Computed values

formula  symmetry  case  functional  remark  result
Si(CH<sub>3</sub>)<sub>2</sub>(OH)(a) → Si(CH<sub>3</sub>)<sub>2</sub>(a) + OH(a) on the tungsten (110) surface  -  -  harmonic transition-state theory on optB88-vdW//rev-vdW-DF2  the same calculation in rev-vdW-DF2 missed its lab check on barriers  log₁₀ of the forward rate constant k<sub>f</sub> (s⁻¹) at 200 °C 6.4; log₁₀ of the forward rate constant k<sub>f</sub> (s⁻¹) at 300 °C 7.6; log₁₀ of the forward rate constant k<sub>f</sub> (s⁻¹) at 400 °C 8.5; log10 k<sub>b</sub> (s⁻¹ per site, unit coverages) at 300 °C 6.6
5-layer stack of WS2 in AbA BcB CbC BcB AbA stacking  -  sites labeled bottom to top, uppercase for anions and lowercase for cations  rev-vdW-DF2  not checked against measurements  energy of the valence band top measured from the vacuum level above -5.313 eV; conduction band edge E<sub>c</sub> relative to the vacuum level on the upper side -4.245 eV
monoclinic hafnia  -  lanthanum–vacancy complex (La<sub>Hf</sub>–V<sub>O</sub>), charge -2, spin 1/2, on the O site with 3 Hf at a mean 2.08 Å, about C1 symmetry, nucleus: O with 3 Hf at 2.05 to 2.10 Å, 3.7 Å from the atom with the most spin  r2SCAN on HSE06 geometries  -  ¹⁷O quadrupole coupling constant 0.86 MHz; N↑ − N↓ in the atom's Voronoi cell 0.059 electrons
clean (0001) facet of Ru  -  reaction Hf(NMe2)4 → Hf(NMe2)3* + NMe2* (Hf(NMe2)4 = tetrakis(dimethylamido)hafnium) at a full inhibitor layer of butanoic acid (bound by nPrCOOH → C4H7O2* + ½ H2; 6.3 per nm²), less one molecule per cell,, supercell area 1.57 nm², p<sub>gas</sub> = 10 Pa  transition-state theory on optB88-vdW//r2SCAN+rVV10  not checked against measurements; from a constrained structure, not a true saddle; with estimated vibrations  log k (base 10, k in s⁻¹) for the surface reaction from the adsorbed state at 250 °C -36.2
TaB2  P6/mmm  H trapped at a vacancy of B, H next to 3 Ta and 4 B  r2SCAN  the real crystal is probably full of vacancies, unlike this ideal one; rough, from a coarse k-mesh  relaxation volume -0.6 Å3
amorphous phase of In-Ga-Zn-O with 10:1:1 cation stoichiometry  -  O vacancy (charge +1; the missing O was bonded to 3 In and 1 Zn; nearest metals In at 2.2 Å, In at 2.2 Å, Zn at 2.7 Å, In at 2.8 Å and Zn at 3.7 Å)  r2SCAN  not checked against measurements; a learned potential made the glass; this form is never the stable one in HSE06  In, Ga and H hyperfine-induced ESR width (SD of the full spectrum about its centre) 464.0 mT; standard deviation σ of the entire In, Ga and H hyperfine pattern in ESR after removing the nucleus with the largest contribution 32.6 mT; unpaired-spin participation ratio relative to the cell size (about 180 atoms) 0.036
a-InGaZnO<sub>4</sub> (cooling rate 270 K/ps)  -  Zn atom (bonded to 4 O; to 5 O without the defect; 2.23 Å from the defect) at an O vacancy (charge 0; the missing O was bonded to 2 In, 1 Ga and 1 Zn; nearest metals Ga at 1.5 Å, Zn at 2.2 Å, In at 2.3 Å, In at 2.8 Å and Ga at 3.3 Å)  HSE06 on r2SCAN geometries  such values missed their lab check; a learned potential made the glass  ⁶⁷Zn quadrupole coupling C_Q (eQV_zz/h) 28.5 MHz
wurtzite Al0.67Sc0.33N with Y on 12.5% of the cation sites  -  stress-free, one quasi-random Al26Sc16Y6N48 cell, lowest unconstrained path found for polarization reversal in 48 formula units  r2SCAN  not checked against measurements  transition-state energy for polarization switching, relative to the initial polar state 51.6 meV per formula unit